PBEsol predicts that a sheet of SrBiTe2F (remark: doubtful: the k-mesh, or the interpolation on it, may be too coarse) has a thickness between the outermost atoms of 12.31 Å.